tetragonal Ti<sub>2</sub>BaAs<sub>2</sub>O (P4/mmm, #123)
functional: r²SCAN
density: 5.47 g/cm³
energy above competing phases: -33 meV/atom
cohesive energy: 5.15 eV/atom
states at Fermi level: 0.24 per eV per atom

Nb2W3Mo4 (P-3m1)
functional: r²SCAN
volume: 16.2 Å³ per atom

(001)-oriented orthorhombic Ta<sub>2</sub>Ge surface (Pnma, #62)
functional: r²SCAN
surface energy: 2.29 J/m²

(112)-oriented tetragonal AlAg<sub>5</sub>Mg<sub>2</sub> surface (P4/mmm, #123), slab: large
functional: RPBE
adsorption energy of O by RPBE: -0.557 eV

AgCuHgSnS4 (I-4)
functional: the study of doping limits (r2SCAN, against HSE06's band edges)
n-type doping limit below the conduction-band bottom: -0.09 eV
p-type doping limit above the valence-band top: 0.45 eV

Sc2RuAu (Fm-3m), (331) surface
functional: r2SCAN+rVV10
work function: 3.80 eV

tetragonal CuRbO (I4/mmm, #139), neutral V<sub>O</sub>, oxygen chemical potential at its upper limit
functional: r²SCAN
formation energy: 4.29 eV

gamma-nickel(II) orthosilicate, gap: HSE06, wavelength: 589, thickness: 500
functional: r2SCAN+U
calculated Kane energy of the transition across the least direct gap: 0.00 eV

hexagonal Ru<sub>3</sub>Co (P6<sub>3</sub>/mmc, #194)
functional: r²SCAN
shear modulus: 155 GPa
Young's modulus: 395 GPa

TlBiO3 (Pnma)
functional: G0W0 with spin-orbit coupling
calculated band gap: 1.75 eV

monoclinic aluminium tantalate (C2/m, #12)
functional: HSE06
calculated least direct gap: 6.14 eV
density: 6.42 g/cm³
energy above competing phases: -27 meV/atom
experiment: AlTaO4 (alumotantite, Pbcn): density = 7.47 g/cm³

tetragonal lanthanum oxytelluride (I4/mmm, #139)
functional: G0W0 from r2SCAN
calculated band gap by G0W0: 3.33 eV

tetragonal Fe<sub>4</sub>SrCsAs<sub>4</sub> (P4/mmm, #123)
functional: r²SCAN
largest atomic moment: 2.91 μB
magnetisation: 0.00 T
size of the spin polarisation at Fermi level: 0.00 %
lead of parallel spins over the best other order: -242 meV per magnetic atom

orthorhombic La<sub>2</sub>Te<sub>2</sub>S (Pnma, #62)
functional: r2SCAN+rVV10
binding energy of a hydrogen-like donor: 25.1 meV
orbital radius of a hydrogen-like donor: 14.0 Å
static permittivity that screens a point charge: 20.3

gamma-germanium monotelluride (Pnma, #62)
functional: HSE06+D3
formation energy: -0.07 eV per atom
experiment: GeTe (R3m): formation enthalpy = -7.8 kcal/mol (298 K)

monoclinic Ni<sub>5</sub>Mo (C2/m, #12)
functional: r²SCAN
net magnetic moment: 0.00 μB per atom

orthorhombic osmium disilicide (Cmce, #64)
functional: r2SCAN, intrinsic part, bands filled at 300 K
spin Hall conductivity in r2SCAN: 4 ħ/e S/cm
spin Hall conductivity in r2SCAN with the spin along its own flow: 2 ħ/e S/cm

Ti2Si (I4/mcm), (112) surface
functional: GGA-PBEsol
surface energy: 2.43 J/m²

Na2Sn3I8 (C2/m)
functional: r2SCAN+rVV10
net magnetic moment: 0.00 μB per atom

monoclinic calcium diantimonide (C2/m, #12)
functional: r2SCAN+rVV10
elongation of the equilibrium shape: 1.27
flatness of the equilibrium shape: 1.168
share of the equilibrium shape on its main form of face: 32 %
mean surface energy of the equilibrium shape: 0.46 J/m²
formation energy of a 5 nm particle: -0.512 eV per atom
sphericity of the equilibrium shape: 0.90

triclinic GaZn<sub>3</sub>AgS<sub>5</sub> (P1, #1), Co<sub>Ga</sub>
functional: the study of a defect (r2SCAN, against HSE06's band edges)
defect's formation energy in mid-gap, under the growth that favours it: 0.35 eV

tetragonal Hf<sub>2</sub>SiAs<sub>3</sub> (P-4m2, #115)
functional: r²SCAN
formation energy: -0.81 eV per atom

tetragonal GaInCu<sub>2</sub>Te<sub>4</sub> (I-4, #82)
functional: HSE06
volume: 29.1 Å³ per atom

(010)-oriented orthorhombic Ga<sub>5</sub>Pt<sub>3</sub>Ba<sub>2</sub> surface (Ibam, #72)
functional: r²SCAN
adsorption energy of H by r2SCAN: -0.22 eV
adsorption energy of O by r2SCAN: -1.16 eV
adsorption energy of H less that of O by r2SCAN: 0.94 eV